Computed values

silver antimony telluride (AgSbTe2) (space group R-3m); GGA-PBE; density of states within about 0.2 eV of the Fermi energy: 0.231 states/eV per atom; energy relative to the P4/mmm phase: -56.91 meV per atom
WHfSe2Te2 (space group P-6m2), -1% axial strain in the [11-20] direction; PBE+D3(BJ); density of states within about 0.2 eV of the Fermi energy: 0.562 states/eV per atom; E_strained − E_unstrained: 0.407 meV per atom; uniaxial stress σ (positive in tension): -0.599 GPa
silver telluride (Ag2Te) (space group F-43m); PBE+D3(BJ) (remark: doubtful: the average over energy may be far from the value at the Fermi level itself, and can even change the other way); density of states within about 0.2 eV of the Fermi energy: 0.112 states/eV per atom
NbSnSe2Te2 (space group P2/m); GGA-PBE; density of states within about 0.2 eV of the Fermi energy: 0.400 states/eV per atom
Fe4S3Te (space group P4mm), ε_biax = +3% in the (001) plane; SCAN (remark: doubtful); density of states within about 0.2 eV of the Fermi energy: 0.556 states/eV per atom
Si2GeSn (space group P-6m2), ε_biax = -1.2% in the (0001) plane; DFT-LDA; density of states within about 0.2 eV of the Fermi energy: 0.141 states/eV per atom; E_strained − E_unstrained: 3.421 meV per atom; half-trace of the in-plane stress tensor (compression negative): -1.990 GPa
Mn2SbPSe6 (space group R3), +1.2% biaxial strain in the (0001) plane; rVV10; density of states within about 0.2 eV of the Fermi energy: 0.360 states/eV per atom; degree of spin polarisation around E_F: 91.01 %; maximum spin magnetic moment on a single atom: 3.800 μ_B; E_strained − E_unstrained: 1.910 meV per atom; half-trace of the in-plane stress tensor (compression negative): 1.040 GPa
GeSi3C3Sn (space group Pmm2), +1.5% axial strain in the [100] direction; GFN1-xTB (tight binding); density of states within about 0.2 eV of the Fermi energy: 0.181 states/eV per atom; E_strained − E_unstrained: 1.857 meV per atom; uniaxial stress σ (positive in tension): 3.079 GPa
Cu2ZrP2 (space group P-3m1), ε_biax = +1.6% in the (0001) plane; GGA-PBEsol; density of states within about 0.2 eV of the Fermi energy: 0.136 states/eV per atom; E_strained − E_unstrained: 6.205 meV per atom; half-trace of the in-plane stress tensor (compression negative): 4.215 GPa
LiCu4PAs2 (space group P4/mmm), at 16 GPa; GGA-PBEsol; density of states within about 0.2 eV of the Fermi energy: 0.287 states/eV per atom
TiCrO2Cl2 (space group Pmm2); rVV10; density of states within about 0.2 eV of the Fermi energy: 0.582 states/eV per atom; degree of spin polarisation around E_F: 99.47 %; maximum spin magnetic moment on a single atom: 2.513 μ_B
SiSn (space group R3m), [1-100], [11-20] shear strain component = +3.6%; GGA-PBEsol; density of states within about 0.2 eV of the Fermi energy: 0.105 states/eV per atom; shear stress: 1.016 GPa